Calculated properties

bilayer of H-WSTe (S-W-Te from the bottom) sliding from AbA BaB to AbA CbC stacking, anion positions in capital letters, lowest atomic plane first by r2SCAN+rVV10 (remark: not checked against measurements) => magnitude of the electrostatic potential step across a lone H-WSTe layer on this lattice 1.459 V